1. θ-Al2O3 in C2/m, F on O's site next to Mg on Al's site, charge +1, spin 1/2, on the O site with 3 Al at a mean 1.83 Å and the Al site with 6 O at a mean 1.93 Å, about C1 symmetry, nucleus: Mg with 5 O at 1.93 to 2.10 Å and 1 F at 2.13 Å, part of the defect, 2.1 Å from the atom with the most spin: DD-PBE0 on HSE06 geometries (remark: HSE06, which gave the structure, may spread the hole too far; the isotropic part lacks core polarization) isotropic part of the ²⁵Mg hyperfine tensor 2.06 MHz, axial component b of the ²⁵Mg hyperfine tensor (A∥ = A_iso + 2b) -0.29 MHz